DFT results

PBEsol predicts that Sr3CaS4 [Cmmm] has a one-third of the trace of the high-frequency dielectric tensor of 4.943 and a static refractive index n(0) averaged over directions of 2.223.
r²SCAN predicts that SrYAuSTe₂ [Cmcm] (remark: doubtful) has a one-third of the trace of the high-frequency dielectric tensor of 8.479 and a static refractive index n(0) averaged over directions of 2.912.